Within r²SCAN, interstitial oxygen neighboring interstitial hydrogen in c-In₂O₃ (spin magnetic moments of 1 and 0 μB in charge states 0 and -1, respectively) (remark: one charge is never the lowest (negative U); from an extrapolated curve; such values missed their lab check) is found to have a relaxation energy in charge state 0, from the equilibrium geometry of charge state -1 of 0.81 eV and a Huang-Rhys parameter for charge state 0, from the relaxed geometry of charge state -1 of 30.
The etch reaction PdCl2(s) + 2 C2H6(g) → Pd(C2H5)2(g) + 2 HCl(g) of bulk PdCl2 (space group Pnnm) was studied in r²SCAN+rVV10, where its total reaction energy per atom removed equals 4.28 eV.
an orthorhombic (Pca2_1) ZrO₂(001) ferroelectric capacitor with Mo(110) electrodes at zero bias (8 cation planes thick, bcc Mo strained to fit the film, abrupt single-domain model, polarization counted from cubic fluorite, with 1 O added for each outermost cation at its top interface, polarized away from the top interface) was studied in r²SCAN+rVV10 (remark: the same calculation in HSE06 missed its lab check), where its φBn at the interface where P points from the electrode into the film equals 1.69 eV, its electron injection barrier at the electrode to which the polarization points equals 1.38 eV, its φBp at the interface where P points from the electrode into the film equals 2.72 eV and its Schottky barrier for holes ΦBp (P toward the contact) equals 3.02 eV.
Within HSE06 on r²SCAN geometries, an O atom (bonded to 1 In and 1 Ga; 2.59 Å from the defect) at an O vacancy with one H 2.5 Å away (charge -1; as H on metal; the missing O was bonded to 2 Ga and 1 Zn; the metals nearest to the vacant site are Ga at 1.4 Å, Zn at 1.6 Å, Ga at 2.9 Å, Ga at 3.4 Å and Zn at 3.4 Å) in amorphous In-Ga-Zn-O (In:Ga:Zn = 2:3:1) (remark: such values missed their lab check; a learned potential made the glass; metals trap two of the electrons, and in HSE06 such forms are almost never as stable as charge +1) is found to have a ¹⁷O quadrupolar coupling constant C_Q of -6.70 MHz.
Within LAK on r²SCAN geometries, a Ga atom (bonded to 4 O; 3.57 Å from the defect) at an O vacancy holding one H (charge -1; as H on metal; the missing O was bonded to 1 In, 1 Ga and 1 Zn; nearest metals Ga at 1.5 Å, In at 1.8 Å, Zn at 2.3 Å, In at 3.4 Å and Ga at 3.6 Å) in amorphous In-Ga-Zn-O (In:Ga:Zn = 1:4:1) (remark: such values missed their lab check; a learned potential made the glass; metals trap two of the electrons, and in HSE06 such forms are almost never as stable as charge +1) is found to have a C_Q(⁷¹Ga) of 14.8 MHz.
Within r²SCAN, Mo segregated at the Σ3 (112)[11̄0] symmetric tilt grain boundary in fcc Cu (replacing Cu at the most compressed boundary site, coverage of one solute atom per 0.63 nm²) (remark: this method missed its lab check) is found to have a segregation energy ΔE_seg from a bulk Cu substitutional site (negative if bound) of 0.30 eV.
Within DD-PBE0 on HSE06 geometries, a substitutional lithium impurity at the magnesium site neighboring a substitutional boron impurity at the magnesium site in MgO (space group Fm3̄m) (charge +1, spin 1/2, about Cs symmetry, nucleus: Mg with 6 O at 2.04 to 2.14 Å, 2.14 Å from the atom with the most spin, mean of 2 alike) (remark: HSE06, which gave the structure, may spread the hole too far; the isotropic part lacks core polarization) is found to have an isotropic hyperfine constant a(²⁵Mg) of 2.06 MHz and a ²⁵Mg axial hyperfine parameter b (A∥ = a + 2b) of -0.25 MHz.
Within r²SCAN+rVV10//rev-vdW-DF2, the reaction SiICH2CHCH2* → CH2CHCH2* + SiI* on Ni/Si-terminated NiSi(010) (axes b < a < c) (remark: not checked against measurements) is found to have a ΔrE for separately adsorbed species of -0.02 eV.